{"formula": "BaSr2MgSi2O8", "sg": "P-3m1", "xc": "HSE06+BSE", "n(589 nm) with excitonic effects": 1.881}